HNEt2 adsorbed on a free monolayer of MoS2, associative (non-dissociative) adsorption at 0.72 nm⁻² / r²SCAN+rVV10 / surface deformation energy: 0.00 eV / ΔE_def of the adsorbate: 0.00 eV / interaction energy between the deformed adsorbate and the deformed surface: -0.45 eV / nonlocal dispersion component of E_ads: -0.32 eV
zero-bias MIM junction of FE Hf0.5Zr0.5O2(111) (Pca2_1) with Ru(0001) on both sides, single-domain ordered-alloy slab with 6 cation planes, hexagonal close-packed ruthenium strained to match it, abrupt contacts, P = 0 for cubic fluorite, hydrogen excess of 1/2 per outermost cation at the top contact, P directed away from it / LDA on r²SCAN+rVV10 geometries (remark: not checked against measurements; includes any change in the interface's reconstruction) / energy change from the stoichiometric interface (relative to H2 at 0 K, uncorrected): -0.45 eV per H added
freestanding HfO2 membrane with (010) faces and 2 cation layers, derived from the polar oIII polymorph (Pca2_1), P ∥ c, 2 × (O → 2 F) per face, 26 Å² cell / r²SCAN+rVV10 (remark: not checked against measurements) / total energy of the corresponding bulk phase relative to the bulk m-phase (P21/c): 44.8 meV per cation
tetragonal (P42/nmc) Hf0.5Zr0.5O2 with Ge on 6.25% of the cation sites and uncompensated vacancies on 3.12% of the O sites, stress-free, one quasi-random Hf15Zr15Ge2O62 cell / DFT-LDA (remark: the same calculation in r2SCAN+rVV10 missed its lab check; the cell is held, and may deform if free) / average clamped static dielectric constant: 37.8 / smallest principal static relative permittivity, strain-clamped: 21.1 / intermediate principal static κ at fixed strain: 42.6 / highest principal component of the static clamped-strain permittivity: 49.7
Si–O hydrolysis (cluster: Si(OH)3-OSi(OH)3, model for: SiO2, reagent and solvent: water), microsolvated by 3 additional waters, in pure water, associative channel / LC-ωPBE-D3(BJ)/SMD//B3LYP-D4 (remark: this method missed its lab check; in ωB97M-V/SMD it lies below a neighboring minimum, so is no barrier from that side) / ΔG_TS1 vs. isolated reactants (Si–O bond making plus 2 H transfers, T = 25 °C): 72.3 kJ/mol / G_rel of transition state 2 (H transfer and Si–O bond rupture, 25 °C, zero at the isolated reactants): 75.2 kJ/mol
dissociation step *CCCCC → *CCC + *C2 on the (321) facet of Mo / harmonic transition-state theory on optB88-vdW//rev-vdW-DF2 (remark: the same calculation in rev-vdW-DF2 missed its lab check on barriers) / log10 of the rate constant of the forward reaction in s⁻¹ at 200 °C: 7.4 / log10 of the rate constant of the forward reaction in s⁻¹ at 300 °C: 8.4 / log10 of the rate constant of the forward reaction in s⁻¹ at 400 °C: 9.2 / common logarithm of the rate constant of the back reaction in s⁻¹ per site, at 300 °C and unit coverages: 2.6
atomic Cl adsorbed on GaN(10-10), with one F on each top Ga and one H on each top N, θ = 1.01 nm⁻² / r²SCAN+rVV10 / N-H(surf)···Cl hydrogen bond length (shortest, H···Cl): 2.52 Å
rocksalt (RS) GaN supercell with substitutional doping of 4.17 Mg per 100 cations and 4.17 O per 100 anions, stress-free, Ga46Mg2N46O2 SQS supercell, one configuration / r²SCAN+rVV10 / V per cation: 18.70 Å³
a-InGaO (In:Ga = 1:5), O atom (bonded to 1 In and 2 Ga at 1.85 to 2.12 Å), no defects, quench #1 / r²SCAN with semicore states (remark: such values missed their lab check; a learned potential made the glass) / ¹⁷O quadrupolar coupling constant C_Q: 6.27 MHz
interstitial N at the coincidence interface of Pnma NiSi(010) with two sheets of graphene, one solute atom in 1.13 nm², cells matched 4:21 at the surfaces, in-plane twist 12.6°, graphene strains 2.4% and 1% / r²SCAN+rVV10 (remark: the same calculation in r2SCAN missed its lab check; an idealized interface, with no sites tried inside the graphene) / Rice-Wang change in work of separation per solute atom, solute on the NiSi fracture surface (negative if embrittling): 0.03 eV / solute-induced change in the work of separation per unit area, with the solute left on the NiSi fracture surface: 0.00 J/m2
Ir adatom on free-standing graphene with a tetravacancy (one C and its three nearest neighbours removed) / HSE06+rVV10 on r²SCAN+rVV10 geometries (remark: the same calculation in r2SCAN+rVV10 missed its lab check) / E_bind at the most favourable binding site, free-atom reference, positive when bound: 6.68 eV / lowest-energy-site energy with respect to an adatom on the pristine monolayer: -5.50 eV
low-density amorphous InGaZnO4 (5.24 g/cm³), O atom (bonded to 1 Ga and 3 Zn; 3.20 Å from the defect) at an O vacancy (charge 0; the missing O was bonded to 1 Ga and 2 Zn; nearest metals Zn at 1.4 Å, Zn at 1.6 Å, Ga at 1.6 Å, Zn at 3.5 Å and Ga at 3.6 Å) / HSE06 on r²SCAN geometries (remark: such values missed their lab check; a learned potential made the glass) / ¹⁷O quadrupolar coupling constant C_Q: -1.92 MHz